Q: What does transition-state theory on CCSD(T)//PBE0-D3(BJ) give for the gas-phase reaction GaMe2Cl + HF → GaMe2F + HCl (remark: not checked against measurements; the saddle lies below the separated products; the reactants first form a complex; the barrier from the reactants' complex may be much higher)?
A: The log10 of the pseudo-first-order rate constant in s⁻¹ at 100 Pa of co-reactant and 200 °C is 2.4, the log10 of the pseudo-first-order rate constant in s⁻¹ at 100 Pa of co-reactant and 300 °C is 2.5 and the log10 of the pseudo-first-order rate constant in s⁻¹ at 100 Pa of co-reactant and 400 °C is 2.5.

Q: What does transition-state theory on ωB97M(2)//PBE0-D3(BJ) give for the gas-phase reaction AlMe3 + H2S → AlMe2(SH) + CH4 (remark: not checked against measurements; the barrier from the reactants' complex may be much higher)?
A: The log10 of the pseudo-first-order rate constant in s⁻¹ at 100 Pa of co-reactant and 200 °C is -0.6, the log10 of the pseudo-first-order rate constant in s⁻¹ at 100 Pa of co-reactant and 300 °C is 0.0 and the log10 of the pseudo-first-order rate constant in s⁻¹ at 100 Pa of co-reactant and 400 °C is 0.5.

Q: What does transition-state theory on r2SCAN-D4//PBE0-D3(BJ) give for the gas-phase reaction TiCp(NMe2)3 + H2O → TiCp(NMe2)2(OH) + HNMe2 (remark: not checked against measurements; the barrier from the reactants' complex may be much higher)?
A: The log10 of the pseudo-first-order rate constant in s⁻¹ at 100 Pa of co-reactant and 200 °C is -0.7, the log10 of the pseudo-first-order rate constant in s⁻¹ at 100 Pa of co-reactant and 300 °C is -0.3 and the log10 of the pseudo-first-order rate constant in s⁻¹ at 100 Pa of co-reactant and 400 °C is -0.1.

Q: What does transition-state theory on ωB97M-V//PBE0-D3(BJ) give for the gas-phase reaction AlEt3 + H2S → AlEt2(SH) + C2H6 (remark: not checked against measurements; the barrier from the reactants' complex may be much higher)?
A: The log10 of the pseudo-first-order rate constant in s⁻¹ at 100 Pa of co-reactant and 200 °C is 0.2, the log10 of the pseudo-first-order rate constant in s⁻¹ at 100 Pa of co-reactant and 300 °C is 0.6 and the log10 of the pseudo-first-order rate constant in s⁻¹ at 100 Pa of co-reactant and 400 °C is 0.9.

Q: What does transition-state theory on ωB97M(2)//PBE0-D3(BJ) give for the gas-phase reaction Mn(iPr-amd)2 + NH3 → Mn(NH2)(iPr-amd) + HiPr-amd (iPr-amd: N,N'-diisopropylacetamidinato) (remark: not checked against measurements; the saddle lies below the separated products; the reactants first form a complex; the barrier from the reactants' complex may be much higher)?
A: The log10 of the pseudo-first-order rate constant in s⁻¹ at 100 Pa of co-reactant and 200 °C is -0.9, the log10 of the pseudo-first-order rate constant in s⁻¹ at 100 Pa of co-reactant and 300 °C is 1.0 and the log10 of the pseudo-first-order rate constant in s⁻¹ at 100 Pa of co-reactant and 400 °C is 1.9.

Task: estimate the transition-state theory on ωB97M(2)//PBE0-D3(BJ) result for the gas-phase reaction SiH4 + H2S → SiH3(SH) + H2 (remark: not checked against measurements; the barrier from the reactants' complex may be much higher).
Answer: log10 of the pseudo-first-order rate constant in s⁻¹ at 100 Pa of co-reactant and 200 °C -19.8, log10 of the pseudo-first-order rate constant in s⁻¹ at 100 Pa of co-reactant and 300 °C -15.6 and log10 of the pseudo-first-order rate constant in s⁻¹ at 100 Pa of co-reactant and 400 °C -12.6

Q: What does transition-state theory on ωB97M-V//PBE0-D3(BJ) give for the gas-phase reaction Ta(OEt)5 + H2 → TaH(OEt)4 + EtOH (remark: not checked against measurements; the saddle lies below the separated products)?
A: The log10 of the pseudo-first-order rate constant in s⁻¹ at 100 Pa of co-reactant and 200 °C is -9.1, the log10 of the pseudo-first-order rate constant in s⁻¹ at 100 Pa of co-reactant and 300 °C is -6.9 and the log10 of the pseudo-first-order rate constant in s⁻¹ at 100 Pa of co-reactant and 400 °C is -5.4.

Task: estimate the transition-state theory on ωB97M(2)//PBE0-D3(BJ) result for the gas-phase reaction AlEt3 + HF → AlEt2F + C2H6 (remark: not checked against measurements; the reactants first form a complex; the barrier from the reactants' complex may be much higher).
Answer: log10 of the pseudo-first-order rate constant in s⁻¹ at 100 Pa of co-reactant and 200 °C 5.4, log10 of the pseudo-first-order rate constant in s⁻¹ at 100 Pa of co-reactant and 300 °C 5.0 and log10 of the pseudo-first-order rate constant in s⁻¹ at 100 Pa of co-reactant and 400 °C 4.7

Q: What does transition-state theory on CCSD(T)//PBE0-D3(BJ) give for the gas-phase reaction InMe2Cl + H2O → InMeCl(OH) + CH4 (remark: not checked against measurements; the barrier from the reactants' complex may be much higher)?
A: The log10 of the pseudo-first-order rate constant in s⁻¹ at 100 Pa of co-reactant and 200 °C is -4.3, the log10 of the pseudo-first-order rate constant in s⁻¹ at 100 Pa of co-reactant and 300 °C is -3.0 and the log10 of the pseudo-first-order rate constant in s⁻¹ at 100 Pa of co-reactant and 400 °C is -2.1.

Task: estimate the transition-state theory on ωB97M(2)//PBE0-D3(BJ) result for the gas-phase reaction Ru(acac)3 + NH3 → Ru(NH2)(acac)2 + Hacac (acac: acetylacetonato) (remark: not checked against measurements; the saddle lies below the separated products; a lower saddle may have been missed; the barrier from the reactants' complex may be much higher).
Answer: log10 of the pseudo-first-order rate constant in s⁻¹ at 100 Pa of co-reactant and 200 °C -9.9, log10 of the pseudo-first-order rate constant in s⁻¹ at 100 Pa of co-reactant and 300 °C -7.7 and log10 of the pseudo-first-order rate constant in s⁻¹ at 100 Pa of co-reactant and 400 °C -6.2

Q: What does transition-state theory on ωB97M(2)//ωB97M-V give for the gas-phase reaction Ir(hfac)(CO)2 + H2 → IrH(CO)2 + Hhfac (hfac: hexafluoroacetylacetonato) (remark: not checked against measurements; the saddle lies below the separated products; oxidative addition wasn't searched)?
A: The log10 of the pseudo-first-order rate constant in s⁻¹ at 100 Pa of co-reactant and 200 °C is -11.1, the log10 of the pseudo-first-order rate constant in s⁻¹ at 100 Pa of co-reactant and 300 °C is -7.2 and the log10 of the pseudo-first-order rate constant in s⁻¹ at 100 Pa of co-reactant and 400 °C is -4.5.

Task: estimate the transition-state theory on PBE0-D3(BJ) result for the gas-phase reaction Ge(OtBu)4 + H2S → Ge(OtBu)3(SH) + tBuOH (remark: not checked against measurements; the barrier from the reactants' complex may be much higher).
Answer: log10 of the pseudo-first-order rate constant in s⁻¹ at 100 Pa of co-reactant and 200 °C -8.3, log10 of the pseudo-first-order rate constant in s⁻¹ at 100 Pa of co-reactant and 300 °C -6.4 and log10 of the pseudo-first-order rate constant in s⁻¹ at 100 Pa of co-reactant and 400 °C -5.1